When Al4 Er1 Ni1 [Cmcm] is calculated with DFT (r2SCAN), the ΔH_f is -0.58 eV atom⁻¹.

When F2 N2 O4 Xe1 [P-1] is calculated with optB86b-vdW, the ΔH_f is -0.46 eV atom⁻¹.

We ran DFT (r2SCAN) on C1 Ta2 Zr1 [P4/nmm] and found that its ΔH_f is -0.49 eV atom⁻¹.

When Co2 Er1 Si2 [I4/mmm] is calculated with DFT (r2SCAN), the ΔH_f is -0.78 eV atom⁻¹.